[HSEsol] Cr3Te2Se2 (space group C2/m), ferromagnetic: calculated band gap Eg = 0.00 eV
[MACE-MPA-0 (machine-learned potential)] Au2ZnIn3 (space group Pn-3m), same cell size and shape as Au2Al3Zn: bulk modulus B = 209 GPa
[DFT (LDA)] Ir2Ni (space group Cmcm): calculated band gap Eg = 0.00 eV
[N12] MnFeIn (space group Pnma): average DOS within approximately ±0.4 eV of the Fermi level = 0.777 states/eV per atom, spin polarization P close to the Fermi level = -25.80 %, largest single-site spin moment (m_max) = 3.021 μB
[DFT (r2SCAN)] MgYPd5AsP (space group P4mm): average volume per atom = 16.4 Å^3/atom
[r2SCAN+rVV10] CdAg2C2O6 (space group P-3): effective mass of electrons = 0.53 m0
[HSE06+D3] Zr2Se3Te (space group C2/m), uniaxially strained by +1.5% along [010], zero transverse strain: mean nearest-neighbour distance = 2.705 Å, minimum distance from Te to its nearest neighbors = 2.894 Å, maximum first-shell Te–neighbour separation r_max = 2.912 Å
[rev-vdW-DF2] MgIn2SnO6 (space group P-3m1), same cell size and shape as MgGa2SnO6: median energy of optical transitions = 6.571 eV